* Ti5S4Se6 in Cm, Cm order with 47% unlike pairs: rev-vdW-DF2 V/N 20.4 Å³/atom